Simulation summary

TiNbCo6 (space group P4/mmm), +1.5% biaxial strain in the (001) plane; DFT (PBEsol); electronic DOS in a window of about ±0.2 eV centered on the Fermi energy: 1.151 states/eV per atom; energy relative to the unstrained structure: 5.096 meV per atom; mean in-plane normal stress in the tension-positive convention: 4.949 GPa
YCaPS (space group No. 123), (100) biaxial strain, ε = -2.4%; DFT-LDA; electronic DOS in a window of about ±0.2 eV centered on the Fermi energy: 0.043 states/eV per atom
WZrGe$_{2}$ (space group No. 187); WC; electronic DOS in a window of about ±0.2 eV centered on the Fermi energy: 0.919 states/eV per atom; mean Fermi velocity ⟨v$_{F}$⟩: 3.634 10⁵ m/s
BaCaVO4 (space group I4mm), on the lattice of SrCaVO4; revTPSS; electronic DOS in a window of about ±0.2 eV centered on the Fermi energy: 0.311 states/eV per atom; spin polarization around the Fermi energy: 84.17 %; maximum atom-resolved spin moment: 0.764 Bohr magnetons
TiTaN2 (space group P3m1), +2.4% biaxial strain in the (0001) plane; DFT (PBE); electronic DOS in a window of about ±0.2 eV centered on the Fermi energy: 0.661 states/eV per atom; mean Fermi velocity ⟨v$_{F}$⟩: 2.968 10⁵ m/s
δ2-molybdenum mononitride, (10$\bar{1}$0) biaxial strain, ε = +1.5%; DFT (PBE); electronic DOS in a window of about ±0.2 eV centered on the Fermi energy: 0.506 states/eV per atom; mean Fermi velocity ⟨v$_{F}$⟩: 6.566 10⁵ m/s; energy relative to the unstrained structure: 9.806 meV per atom; mean in-plane normal stress in the tension-positive convention: 10.43 GPa
Cu$_{2}$VYSi$_{4}$ (space group No. 99); optB88-vdW; electronic DOS in a window of about ±0.2 eV centered on the Fermi energy: 0.396 states/eV per atom
Ni3Cu3Sn2 (space group R-3m); DFT (PBEsol); electronic DOS in a window of about ±0.2 eV centered on the Fermi energy: 0.439 states/eV per atom
NiHfSi$_{2}$ (space group No. 51); DFT (PBEsol); electronic DOS in a window of about ±0.2 eV centered on the Fermi energy: 0.441 states/eV per atom
TiAl (space group P4/nmm), +1% uniaxial strain along [110]; DFT (PBEsol); electronic DOS in a window of about ±0.2 eV centered on the Fermi energy: 0.937 states/eV per atom; uniaxial normal stress (compression negative): 0.871 GPa
IrNb (space group No. 123); DFT-LDA; electronic DOS in a window of about ±0.2 eV centered on the Fermi energy: 0.827 states/eV per atom; mean Fermi velocity ⟨v$_{F}$⟩: 6.121 10⁵ m/s
CaCdZn (space group Ima2), +3% biaxial strain in the (001) plane, other dimensions held; DFT (PBE); electronic DOS in a window of about ±0.2 eV centered on the Fermi energy: 0.616 states/eV per atom; mean in-plane normal stress in the tension-positive convention: 2.610 GPa
VNbCN (space group R3m), on the lattice of TaNbCN; DFT (PBEsol); electronic DOS in a window of about ±0.2 eV centered on the Fermi energy: 0.482 states/eV per atom; mean Fermi velocity ⟨v$_{F}$⟩: 4.073 10⁵ m/s; ħω_p (directional average): 4.637 eV; Drude plasma frequency for light polarized in the basal plane: 5.194 eV; Drude plasma energy ħω_p along the c axis: 3.247 eV; direction-averaged ρλ: 10.24 10⁻¹⁶ Ω m²
Nb$_{4}$Ru (space group No. 139), at 3 GPa; LDA (VWN); electronic DOS in a window of about ±0.2 eV centered on the Fermi energy: 1.093 states/eV per atom
copper indium selenide (space group No. 160), +2% strain along the [11$\bar{2}$0] axis, no transverse cell relaxation; DFT (PBEsol); electronic DOS in a window of about ±0.2 eV centered on the Fermi energy: 0.134 states/eV per atom; energy relative to the unstrained structure: 2.745 meV per atom; uniaxial normal stress (compression negative): 1.808 GPa
Ti2VTa2C5 (space group R-3m), +1.5% biaxial strain in the (0001) plane; DFT (PBEsol) (remark: doubtful: the k-mesh, or the interpolation on it, may be too coarse); electronic DOS in a window of about ±0.2 eV centered on the Fermi energy: 0.365 states/eV per atom